DFT results

| compound | space group | functional | result |
|---|---|---|---|
| InSnBi | Cm | r2SCAN | density of states within about 0.4 eV of the Fermi level 0.524 states/eV per atom |
| NiRh2Ga3 | No. 123 | PET-OMat-S (machine-learned potential) | lowest optical phonon at the zone centre (negative if imaginary) 73.16 cm⁻¹ |